Computed values

CsKAgBiI2Br4 in I-4m2, tetragonal; PBEsol (remark: doubtful: the cell and its end members may not have kept one structure); mixing enthalpy with respect to F-43m CsKAgBiBr6 and F-43m CsKAgBiI6 4.551 meV/atom